Calculated properties

Al on Si's site next to C on O's site in alpha-quartz SiO2 (P3221) (charge +1, C1 symmetry, atom: the defect's C, with 1 O, 1 Si and 1 Al as neighbours) was studied in DFT (r2SCAN), where its single-atom (Einstein) wavenumber (stiffest axis, with all other atoms held) equals 1156 cm-1, its single-atom (Einstein) wavenumber (middle axis, with all other atoms held) equals 731 cm-1 and its single-atom (Einstein) wavenumber (softest axis, with all other atoms held) equals 506 cm-1.

Within r2SCAN with semicore states, a Ga atom (bonded to 4 O at 1.82 to 1.88 Å) (the higher in coupling of 2 such) in low-density a-InGaZnO₄ (ρ = 5.24 g/cm³) (no defects, quench #3) (remark: such values missed their lab check; a learned potential made the glass) is found to have a quadrupole coupling C_Q of ⁷¹Ga of 16.7 MHz.

Tricarbonyl(cycloheptatriene)molybdenum adsorbed on a full inhibitor layer of acetic acid (bound by AcOH → C2H3O2* + ½ H2; 5.6 per nm²) on clean TiN (100) facet (lateral cell area: 1.78 nm²) was studied in r2SCAN+rVV10, where its shortest distance from the molecule's Mo to an inhibitor's H equals 3.20 Å, its height of the precursor's Mo above the undisturbed layer's top heavy atom equals 3.0 Å and its net Bader charge of the adsorbed molecule equals 0.00 e.

Within scalar-relativistic ωB97M-V, the isolated neutral Se–Ag diatomic system (lowest-energy state found, zero impact parameter, as a function of c.m. collision energy) (remark: not checked against measurements) is found to have a distance of closest approach (at 1000 eV) of 0.647 Å and a distance of closest approach (at 3000 eV) of 0.4634 Å.

Within LAK on r2SCAN geometries, InP:C (F-43m, N_C = 7.3×10²⁰ cm⁻³, 3.7% of In sites) (periodic array of neutral dopants, at the undoped r2SCAN+rVV10 lattice, site symmetry 3m, no spin-orbit coupling) (remark: not checked against measurements; another form is close in energy, and other methods may prefer it) is found to have a computed mean energy of the minority-spin impurity band in the gap (above the valence band edge) of 1.31 eV, a computed bottom of the minority-spin impurity band in the gap (above the valence band edge) of 0.96 eV, a computed top of the minority-spin impurity band in the gap (above the valence band edge) of 1.45 eV, a filling of the minority-spin impurity band in the gap of 0.0 %, a share on C of the minority-spin impurity band in the gap of 24 % and a share on C's neighbors of the minority-spin impurity band in the gap of 17 %.

Within r2SCAN ΔSCF on r2SCAN+rVV10 geometries, a C atom (in C2F3O2; bonded to 3 F and C) of the adsorbed product of the step OH* + CF3COOH → O2CCF3* + H2O on hydroxylated α-Al2O3(0001), with 15.3 bridging OH per nm² (coverage 0.73 per nm²) (remark: not checked against measurements; the product may have lower forms) is found to have a core-level C 1s binding-energy shift (relative to C bonded to 3 F and C in gaseous CF3COOH) of -2.30 eV, an initial-state part of the C 1s shift (relative to C bonded to 3 F and C in gaseous CF3COOH) of -1.13 eV and a final-state (screening) part of the C 1s shift (relative to C bonded to 3 F and C in gaseous CF3COOH) of -1.17 eV.

Within DFT-PBEsol, Al2NiSc (Cmcm) (r2SCAN structure, axes a < c < b) is found to have a product ρλ of resistivity and mean free path (constant mean free path, along a) of 11.7 ×10⁻¹⁶ Ω m², a product ρλ of resistivity and mean free path (constant mean free path, along b) of 16.2 ×10⁻¹⁶ Ω m², a product ρλ of resistivity and mean free path (constant mean free path, along c) of 24.2 ×10⁻¹⁶ Ω m² and a product ρλ of resistivity and mean free path (constant mean free path, from the conductivity's mean over directions) of 15.9 ×10⁻¹⁶ Ω m².

the isolated neutral Zr–Hg diatomic system (lowest of the calculated electronic states) was studied in scalar-relativistic r2SCAN, where its highest occupied orbital energy (2.4 Å apart) equals -3.66 eV, its highest occupied orbital energy (2.6 Å apart) equals -3.59 eV and its highest occupied orbital energy (2.8 Å apart) equals -3.52 eV.

Within RPBE//rev-vdW-DF2, the reaction NbH3Cp2(g) + 2 Si2H6(g) → NbSi2(s) + 2 cyclo[CH(SiH3)CHCHCHCH](g) + 9/2 H2(g) (remark: this method missed its lab check, putting depositions too far uphill) is found to have an electronic reaction energy of -0.71 eV, a reaction free energy with each gas at 1 bar (200 °C) of -2.79 eV, a reaction free energy with each gas at 1 bar (300 °C) of -3.18 eV and a reaction free energy with each gas at 1 bar (400 °C) of -3.58 eV.

the gas-phase reaction Li(OtBu) → Li + OtBu was studied in PBE0-D3(BJ), where its Li-O distance to the leaving ligand in the reactant equals 1.584 Å, its total Wiberg-Mayer bond order to the leaving ligand equals 0.26, its relaxed force constant of the bond that breaks equals 258 N/m, its Bader charge on the leaving ligand in the reactant equals -0.91 e and its electronic dissociation energy to unrelaxed fragments equals 366 kJ/mol.

Within rev-vdW-DF2, the band of the C-H stretch of CH3 bonded to N (mixed with the symmetric C-H stretch of CH2 bonded to C and N; the 4th highest in wavenumber of 4 such; 2 modes per cell) at the reacting site after the step N-H* + Hf(NEtMe)4 → N-Hf(NEtMe)3* + HNEtMe on β-Si3N4(0001) with 6.0 NH2 and 6.0 NH per nm² (1.5 nm² cell) (remark: the product may have lower forms) is found to have a mean length of the stretching bonds of 1.114 Å.

Within PBE0-D3(BJ)//ωB97X-D3(BJ), the gas-phase dissociation Ga(NHMe) → Ga + NHMe (remark: not checked against measurements) is found to have a bond dissociation energy at 0 K of 3.23 eV.